r2SCAN run on Zr3C2O2 (R-3m) finished: ρ_calc = 6.32 g/cm^3, formation energy ΔE_cp relative to the most competing phases = 123 meV/atom, crystal binding energy relative to isolated atoms = 7.48 eV atom⁻¹, Fermi-level density of states = 0.05 per eV per atom
r2SCAN run on Mn7NiO16 (P2/m) finished: ρ_calc = 5.33 g/cm^3, formation energy ΔE_cp relative to the most competing phases = 22 meV/atom, crystal binding energy relative to isolated atoms = 4.88 eV atom⁻¹